Calculated properties

We ran WC on Cu2PbGeS4 (I-4) (+1.2% biaxial strain in the (001) plane) and found that its hole effective mass (harmonic mean over directions) is 0.790 m_e.
When TaTiSr2O6 (#123) (biaxially strained by +1.5% in the (001) plane, cell otherwise fixed) is calculated with GGA-PBEsol, the density of states N(E) averaged over approximately E_F ± 0.2 eV is 0.213 states/eV per atom, the energy difference ΔE with respect to the unstrained lattice is 7.520 meV/atom and the average in-plane stress (tensile positive) is 6.568 GPa.